{"compound": "FeSr2O3Br", "space_group": "No. 129", "system": "two-dimensional crystal, 1 layer", "method": "DFT-LDA", "net magnetization [μ_B/atom]": 0.62}
{"compound": "ZnCdMg2Te4", "space_group": "No. 38", "system": "Cd_Zn (q = 0), 48-atom cell, from the pure elements", "method": "OFR2", "remark": "doubtful: it includes the strain energy of another functional's geometry", "ΔE_f [eV]": -0.20}
{"compound": "NiPd2Zn3", "space_group": "P4/mmm", "method": "DFT (PBEsol)", "K_0 [GPa]": 169}
{"compound": "AgYSeTe", "space_group": "No. 35", "system": "Ag_Y (q = 0) (next to 4 Se and 2 Te), 32-atom cell, from the pure elements", "method": "r2SCAN meta-GGA", "ΔE_f [eV]": 5.98}